DFT-r2SCAN run on alpha-Al₂O₃ (R-3c, no. 167), Ge substitutional on Al complexed with a La substitutional on Al, charge -1, atom: Al with 6 O at 1.90 to 1.94 Å, 3.2 Å from the defect finished: QTAIM atomic charge of Al in the ground state = 2.52 e, Al Bader charge variation ΔQ with respect to the perfect lattice = 0.00 e